DFT results

compound  space group  case  method  average strain perpendicular to the loading direction [%]
In2GaAlN4  P3m1, No. 156  -2.4% uniaxial deformation along [0001]  DFT (PBEsol)  0.689
CoNi2GeAl2  P4mm, No. 99  -1.2% uniaxial deformation along [110]  DFT (PBE)  0.416
hexagonal gadolinium oxide  P-3m1, No. 164  -1% uniaxial deformation along [11-20]  DFT (PBEsol)  0.456
LuZn3PAs2  P-6m2, No. 187  -0.5% uniaxial deformation along [0001]  DFT-LDA  0.052
Ru2RhPt  P3m1, No. 156  -3.6% uniaxial deformation along [1-100]  DFT (PBEsol)  1.065
Co2ZrSi2  I4/mmm, No. 139  -1.5% uniaxial deformation along [001]  DFT (PBEsol)  0.461
MgScAlO4  R3m, No. 160  +0.8% uniaxial deformation along [11-20]  DFT (PBEsol)  -0.258
Ti4C3  R3m, No. 160  +1% uniaxial deformation along [0001]  DFT (PBEsol)  -0.146
silica  P6222, No. 180  -3.6% uniaxial deformation along [1-100]  DFT (PBEsol)  1.158
TiTaRu2  P4/mmm, No. 123  +0.5% uniaxial deformation along [001]  DFT (PBEsol)  -0.201
rutile SnO2  P42/mnm  +3% uniaxial strain along [001]  DFT (PBEsol)  -1.077
Au2InSnSb2  R3m  -0.75% uniaxial strain along [0001]  DFT (PBE)  0.348